First-principles data

formula  symmetry  system  method  remark  calculated band gap [eV]  lab value
PbGeSi4  Cm  -  r2SCAN  -  0.18  -
Sn2Cd2SSe3  P3m1, #156  -  PBEsol  -  0.56  -
V2MgO6  C2/m, #12  -  PBEsol  doubtful: the cells may differ in a second way, such as a distortion that only some of them made, so their differences needn't come from the stated change  2.48  -
Ti2LaCsO6  C2/m, #12  -  PBEsol+U  -  3.73  -
TcBa2H7  Cm, #8  -  HSE06  -  2.67  -
Zr2N2O  I4/mmm, #139  -  HISS  -  3.32  -
TaScMg  P3m1, #156  -  HSE12  -  0.00  -
ordered Ge0.2Si0.8  I-4m2, #119  P = 0.5 GPa  GW (G0W0@r2SCAN)  -  1.14  Ge0.2Si0.8 (alloy, amorphous): optical gap = 1.62 eV (film, hydrogenated (a-Si1-xGex:H), glow discharge)
YClBr2  C2/m, #12  -  TASK  -  5.52  -
GeSi2  I-4m2, #119  uniaxially strained by -2.4% along [001]  PBE0  -  1.38  -
Al3AuAgSr  P63/mmc, #194  -  HSE12  -  0.00  -
GaCuSTe  I212121, #24  -  HSE06  -  1.32  -